Simulation summary

r²SCAN+rVV10 run on Tl3CePm2S6 in C2/m finished: local magnetic moment on Ce excluding the Pm 4f moments = 0.99 μB